| Crystal | Functional | Remark | Crossing barrier from the upper face to the lower face, with the landed adatom as initial state [eV] | Bottom-to-top penetration barrier (E$_{b}$) from the as-landed adsorbed state [eV] |
|---|---|---|---|---|
| single Sn atom on free-standing ML 1H-WSe$_{2}$ with an in-plane Se divacancy, both vacancies in the top face at adjacent sites | RPBE on r²SCAN+rVV10 geometries | not checked against measurements | 4.80 | 2.81 |